DFT results

At the rev-vdW-DF2 level, the reaction Al(CH3CH(CH2)CH3)(hfac)* → Al(hfac)* + CH3CH(CH2)CH3* on Al/Cu-terminated η2-CuAl(001) (axes b < c < a) (hfac: hexafluoroacetylacetonate) (remark: this method missed its lab check) shows an activation energy from the adsorbed reactant of 1.79 eV.